DFT results

MnZn6Ga6 in C2/m, monoclinic | v2-sregTM | net magnetic moment 0.21 μB/atom
BaVS3 in Pm-3m, cubic | PBEsol+DMFT | largest lasting moment of a d shell in the paramagnet 0.469 μB | largest instantaneous moment of a d shell 1.857 μB | mass enhancement of the quasiparticles 1.382
WP2 in C2/m | HSE06 hybrid DFT | density of states within about 0.2 eV of the Fermi level 0.178 states/eV per atom
MAX-phase Zr2InN, ε_biax = +0.8% in the (0001) plane | r2SCAN meta-GGA | strain normal to the (0001) plane -0.659 %
URh2Ge2 in I4/mmm, +1.6% uniaxial strain along [100] | DFT (PBEsol) | volume 16.9 Å³/atom
HgTa2O6 in P4_2/mnm, tetragonal, ε_biax = -1.5% in the (001) plane | r2SCAN meta-GGA | energy relative to the unstrained cell 4.852 meV/atom | mean in-plane stress, positive in tension -3.805 GPa
Ti3PtS8 in R-3m, rhombohedral, ε_biax = +1.5% in the (0001) plane | HSE06+D3 | computed smallest direct gap 0.954 eV | energy relative to the unstrained cell 3.611 meV/atom | mean in-plane stress, positive in tension 2.165 GPa
Ga4Al3Sb2As5 in Imm2, orthorhombic | LAK | hole mass (harmonic mean over directions) 0.209 m_e
VCo3 in I4/mmm, tetragonal | MACE-MPA-0 (machine-learned potential) | bulk modulus 221 GPa
SrMnNiGe2 in C2, monoclinic | SOGGA | density of states within about 0.4 eV of the Fermi level 0.725 states/eV per atom | spin polarisation near the Fermi level -10.90 % | largest spin moment on one atom 3.335 μB
Sr4Cd5La in P4/mmm, tetragonal | MACE-MPA-0 (machine-learned potential) | shear modulus (Hill average) 17.28 GPa | Young's modulus (Hill average) 42.83 GPa | elastic constant C11 43.50 GPa | elastic constant C12 19.81 GPa | elastic constant C13 19.04 GPa | elastic constant C33 43.42 GPa
Ti3TaCo4Al4 in Pmm2, orthorhombic | HISS | density of states within about 0.4 eV of the Fermi level 0.561 states/eV per atom
Sc4RhNi2Zn in R-3m, rhombohedral | DFT (PBEsol) | elastic constant C33 185.1 GPa | elastic constant C44 50.84 GPa | Poisson's ratio (Hill average) 0.310 | longitudinal speed of sound in a polycrystal 5.517 km/s | transverse speed of sound in a polycrystal 2.895 km/s | elastic Debye temperature 381.2 K
SnMn2SeS2 in C2/m, monoclinic | PET-OMat-S (machine-learned potential) (remark: not the ground state) | volume 19.5 Å³/atom
In2Ga5P7 in R3m, rhombohedral | r2SCAN meta-GGA | volume 21.8 Å³/atom
ScAu6Bi in P4/mmm, tetragonal, using the ScPd6Bi cell parameters | r2SCAN meta-GGA | density of states within about 0.2 eV of the Fermi level 0.491 states/eV per atom
Cr2B in I4/mcm, tetragonal | N12-SX | density of states within about 0.2 eV of the Fermi level 0.373 states/eV per atom
In2Zn2O5 in P-3m1, trigonal, using the Sc2Zn2O5 cell parameters | rev-vdW-DF2 | bulk modulus 114 GPa
Sc4SbS3 in I4/mmm, tetragonal | r2SCAN meta-GGA | computed band gap 0.00 eV
Eu2MnH6 in P-3m1, trigonal, using the Eu2MgH6 cell parameters | TM | net magnetic moment 1.65 μB/atom
MgAgAs-type TiPtGe | rSCAN | hole mass (harmonic mean over directions) 0.623 m_e
YTeSe2O in P4/nmm | r2SCAN meta-GGA | density 5.816 g/cm³ | mean distance to the nearest neighbour 2.510 Å | lattice constant a 4.029 Å | lattice constant c 13.73 Å | mean distance from the Y site to its 4 nearest neighbours 2.284 Å
ordered Hf0.75Ti0.25S2 in R-3m, rhombohedral | rev-vdW-DF2 | computed smallest direct gap 0.483 eV
SnGe2SeTe2 in Cm, monoclinic, -1.5% [010] uniaxial strain | DFT-LDA | volume 26.0 Å³/atom
Ni5Cu3In4 in P3m1, trigonal, under 8 GPa | r2SCAN meta-GGA | volume 13.2 Å³/atom
rock-salt ZnO in Fm-3m, cubic, -0.5% [111] uniaxial strain | HSEsol | computed band gap 2.64 eV; vs lab value: unstrained ZnO (phase not stated): band gap 3.4 eV (bulk, experimental value)
LuGaCl6 in C2, monoclinic, using the InGaCl6 cell parameters | TM | median energy of the optical transitions 8.940 eV
Ca2Zr2N5 in P4/mmm, tetragonal | SG4 | volume 15.0 Å³/atom
Li3TeS3F in R3m, rhombohedral | DFT (PBEsol) | bulk modulus 25 GPa
CaLaGdCu6 in P-6m2 | HSE06 hybrid DFT | net magnetic moment 0.85 μB/atom
ordered Li0.5K0.5PbCl3 in R3, rhombohedral | SevenNet-l3i5 (machine-learned potential) (remark: without LO-TO splitting) | highest zone-center phonon frequency 217 cm-1
wolframite NiWO4, +4.5% [010] uniaxial strain | HSE06 hybrid DFT | longest distance from O to its first shell of neighbours 2.165 Å | mean transverse strain -1.323 %